- low-density amorphous InGaZnO₄ (mass density 5.53 g/cm³) containing an H_i defect, averaged over O sites coordinated by 4 In: r²SCAN (remark: a learned potential made the glass; not checked against measurements) site energy relative to the O-site mean in charge state +1 0.18 eV
- O-site vacancy in amorphous quaternary In–Ga–Zn–O, In:Ga:Zn = 3:1:2, mean over O[1In+2Zn] environments: r²SCAN (remark: a learned potential made the glass; not checked against measurements) site energy relative to the O-site mean in charge state +2 0.06 eV
- O-site vacancy in amorphous quaternary In–Ga–Zn–O, In:Ga:Zn = 1:3:2, mean over O[1In+3Zn] environments: r²SCAN (remark: a learned potential made the glass; not checked against measurements) site energy relative to the O-site mean in charge state +2 -0.37 eV
- H_i in a-In-Ga-Zn-O (In:Ga:Zn = 2:2:1), mean over O[2Ga+1Zn] environments: r²SCAN (remark: a learned potential made the glass; not checked against measurements) site energy relative to the O-site mean in charge state +1 0.01 eV
- H_i in a-In-Ga-Zn-O (In:Ga:Zn = 2:1:3), mean over O[2In+2Zn] environments: r²SCAN (remark: a learned potential made the glass; not checked against measurements) site energy relative to the O-site mean in charge state +1 -0.04 eV
- O-site vacancy in amorphous quaternary In–Ga–Zn–O, In:Ga:Zn = 1:1:2, averaged over O sites coordinated by 4 Zn: r²SCAN (remark: a learned potential made the glass; not checked against measurements) site energy relative to the O-site mean in charge state +2 -0.27 eV
- a-In-Zn-O (In:Zn = 1:5) containing an H_i defect, mean over O[3In+1Zn] environments: r²SCAN (remark: a learned potential made the glass; not checked against measurements) site energy relative to the O-site mean in charge state +1 0.09 eV
- H_i in a-In-Ga-Zn-O (In:Ga:Zn = 5:1:3), averaged over oxygen sites bound to 1 indium, 1 gallium and 1 zinc atoms: r²SCAN (remark: a learned potential made the glass; not checked against measurements) site energy relative to the O-site mean in charge state +1 -0.08 eV
- O-vacancy defect in an a-In-Zn-O film composition of In:Zn = 5:1 (atomic), averaged over O sites coordinated by 4 In: r²SCAN (remark: a learned potential made the glass; not checked against measurements) site energy relative to the O-site mean in charge state +2 0.05 eV
- interstitial H in amorphous In-Ga-Zn oxide (In:Ga:Zn = 1:1:4), mean over O sites bonded to 1 In + 1 Ga + 2 Zn: r²SCAN (remark: a learned potential made the glass; not checked against measurements) site energy relative to the O-site mean in charge state +1 0.16 eV
- O-site vacancy in amorphous quaternary In–Ga–Zn–O, In:Ga:Zn = 1:2:1, mean over O[1In+3Ga] environments: r²SCAN (remark: a learned potential made the glass; not checked against measurements) site energy relative to the O-site mean in charge state +2 -0.44 eV
- interstitial H in amorphous In-Ga oxide (In:Ga = 1:1), mean over O sites bonded to 2 In + 1 Ga: r²SCAN (remark: a learned potential made the glass; not checked against measurements) site energy relative to the O-site mean in charge state +1 -0.18 eV
- O-site vacancy in amorphous quaternary In–Ga–Zn–O, In:Ga:Zn = 4:1:1, mean over O[3In+1Zn] environments: r²SCAN (remark: a learned potential made the glass; not checked against measurements) site energy relative to the O-site mean in charge state +2 0.03 eV
- O-site vacancy in amorphous quaternary In–Ga–Zn–O, In:Ga:Zn = 4:2:3, mean over O[2In+1Zn] environments: r²SCAN (remark: a learned potential made the glass; not checked against measurements) site energy relative to the O-site mean in charge state +2 -0.09 eV
- O-site vacancy in amorphous quaternary In–Ga–Zn–O, In:Ga:Zn = 3:2:1, mean over O[3In+1Ga] environments: r²SCAN (remark: a learned potential made the glass; not checked against measurements) site energy relative to the O-site mean in charge state +2 -0.04 eV
- O-vacancy defect in an a-In-Zn-O film composition of In:Zn = 2:1 (atomic), mean over O[2In+2Zn] environments: r²SCAN (remark: a learned potential made the glass; not checked against measurements) site energy relative to the O-site mean in charge state +2 0.03 eV